InGaZnO₄ (amorphous, low density, 5.24 g/cm³), O atom (neighbours Ga at 1.86 Å (which has 4 O), In at 2.19 Å (5 O), In at 2.33 Å (5 O), In at 2.36 Å (5 O)), defect-free, melt-quenched sample 5, broadened by 1 eV, energy scale aligned to the experimental peak of ZnO by r²SCAN with a full core hole (remark: such values missed their lab check; a learned potential made the glass) => onset of the O K-edge absorption (where the cross-section reaches 0.25 Mb) 531.66 eV, centroid of the O K-edge absorption (over 528 to 548 eV) 538.44 eV, peak energy of the O K-edge absorption (1st of 3 peaks) 533.3 eV, peak energy of the O K-edge absorption (2nd of 3 peaks) 537.3 eV, peak energy of the O K-edge absorption (3rd of 3 peaks) 539.3 eV
amorphous ternary oxide containing indium and gallium in a mole ratio of 2 to 1, O atom (of a hydroxyl; neighbours Ga at 1.91 Å (which has 5 O), In at 2.32 Å (6 O); H at 0.973 Å; 0.97 Å from the defect) at interstitial H (charge +1; as a hydroxyl; nearest metals Ga at 2.4 Å, In at 2.7 Å, Ga at 2.8 Å, Ga at 3.0 Å and In at 3.2 Å), spectrum broadened by 1 eV, photon energies calibrated using the experimental ZnO peak by r²SCAN with a full core hole (remark: such values missed their lab check; a learned potential made the glass) => onset of the O K-edge absorption (where the cross-section reaches 0.25 Mb) 533.52 eV, centroid of the O K-edge absorption (over 528 to 548 eV) 539.23 eV, peak energy of the O K-edge absorption (1st of 2 peaks) 536.6 eV, peak energy of the O K-edge absorption (2nd of 2 peaks) 539.5 eV